Computed values

We ran PET-OMAD-S (machine-learned potential) on a neutral Mg-on-Pt antisite (Mg_{Pt}) (site 3 of 5) in Mg3Pt12Ge (P4/mmm) (vs. pure elements, 32 atoms/cell) and found that its energy of formation is -0.56 eV.
We ran PBEsol+DMFT on molybdenum oxytrichloride (P2_1/c) and found that its max. long-lived d moment (PM state) is 0.922 μB and its largest equal-time local magnetic moment of any d shell is 1.738 μB.
We ran MACE-MPA-0 (machine-learned potential) on Ti6V2FePt3N3 (C2/m) and found that its ΔEf is -1.08 eV atom⁻¹.
When HfV2SnS8 (Pm) is calculated with HSE06+D3(BJ), the magnetization M is 0.17 μ_B/atom.
We ran DFT (r2SCAN) on a (001)-oriented vanadium tetraphosphide surface (C2/m) (14.6 Å slab) and found that its work function φ is 5.38 eV.
We ran r²SCAN+D3(BJ)-ATM on Sc5Al3N8 (R-3m) (remark: doubtful: it includes the strain energy of another functional's geometry) and found that its ΔEf is -1.89 eV atom⁻¹.
We ran PBEsol+DMFT on NaMnSi2O6 (C2/c) and found that its max. long-lived d moment (PM state) is 3.909 μB and its largest equal-time local magnetic moment of any d shell is 3.981 μB.
When a (100)-oriented SrSbO2Cl surface (Cmcm) (8.5 Å slab) is calculated with hybrid DFT (HSE06), the specific surface energy is 0.75 J/m^2.